First-principles data

Crystal & Space group & Case & Functional & Remark & Result \\
\hline
(0001)-oriented trigonal NiCo$_2$ surface & P$\bar{3}$m1, No. 164 & 6.0 Å slab & r2SCAN meta-GGA & - & density of states N(E) averaged over approximately E$_F$ ± 0.2 eV 1.283 states/eV per atom; near-E$_F$ spin polarization -79.04 %; highest spin moment of any atom 1.976 μB \\
trigonal SnSi$_5$C$_6$ & P31m, No. 157 & - & SevenNet-l3i5 (machine-learned potential) & - & E$_f$ 0.0 eV atom⁻¹ \\
cubic Pa$_3$Sb$_4$ & I$\bar{4}$3d, No. 220 & Zr-on-Pa substitution, 16.7% Zr doping & GGA-PBEsol & - & density of states N(E) averaged over approximately E$_F$ ± 0.4 eV 1.885 states/eV per atom \\
hexagonal MoPI & P6$_3$mc, No. 186 & free-standing 2D crystal, 2L & DFT-LDA & - & density of states N(E) averaged over approximately E$_F$ ± 0.2 eV 0.486 states/eV per atom \\
orthorhombic ordered Sn$_{0.25}$Si$_{0.5}$Ge$_{0.25}$ & Fmm2, No. 42 & - & GGA-PBEsol & - & cell volume per atom 25 Å^3/atom \\
InGaPSb & P3m1 & - & GGA-PBEsol & - & density of states N(E) averaged over approximately E$_F$ ± 0.4 eV 0.173 states/eV per atom \\
(11$\bar{2}$0)-oriented rhombohedral AlYO$_3$ surface & R$\bar{3}$c, No. 167 & 5.3 Å slab & GGA-PBEsol & - & electron affinity 2.3 eV \\
hexagonal PbTaS$_2$ & P6$_3$/mmc, No. 194 & neutral S vacancy, 32-atom supercell & GGA-PBEsol & - & mean outward relaxation of the nearest neighbours around the defect -0.095 angstrom; maximum host-atom displacement Δr$_{max}$ 1.496 angstrom \\
orthorhombic Mo$_3$PtTe$_8$ & Pmm2, No. 25 & - & rVV10 & - & density of states N(E) averaged over approximately E$_F$ ± 0.4 eV 0.395 states/eV per atom \\
tetragonal B$_2$S$_2$Te & I4$_1$md, No. 109 & Ge-on-B substitution, 1/12 substitution & PBE+D3(BJ) & doubtful: the moment doesn't fit the electron count, so bands are partly filled on this k-mesh & calculated largest energy gap near the Fermi level 0.752 eV; calculated E$_{LUMO}$ − E$_{HOMO}$ 0.000 eV \\
cubic ordered Ta$_{0.25}$Nb$_{0.75}$C & Pm$\bar{3}$m, No. 221 & neutral Ta vacancy, 32-atom supercell & GGA-PBE & - & density of states N(E) averaged over approximately E$_F$ ± 0.4 eV 0.338 states/eV per atom \\
(110)-oriented tetragonal Au$_2$NiPd surface & P4/mmm, No. 123 & 4.1 Å slab & RPBE & - & density of states N(E) averaged over approximately E$_F$ ± 0.2 eV 1.342 states/eV per atom; near-E$_F$ spin polarization -74.43 %; highest spin moment of any atom 0.797 μB \\